At the a mean-field microkinetic model on r2SCAN+rVV10//rev-vdW-DF2 (worse than guessing on published processes) level, thermal ALD of Mo on Mo(110) from Mo(PhEt)2, then O2, then H2 (doses: 10 Pa for 2 s then 100 Pa for 10 s then 100 Pa for 10 s, with 5 s purges, PhEt: ethylbenzene) (remark: this model missed its lab check; the model has no sink for the precursor's carbon, so any that stays limits growth; saturation is unsure, as dense layers rebuild the surface; self-limited growth) shows a net Mo growth per cycle (400 °C) of 1.1 atoms/nm².